tantalum vanadium nitride (Ta5VN10) [#38]; rMS-RPBEl (remark: doubtful: it includes the strain energy of another functional's geometry); mixing enthalpy with respect to Cmcm Ta3N5 and Cmcm V3N5: 34.63 meV/atom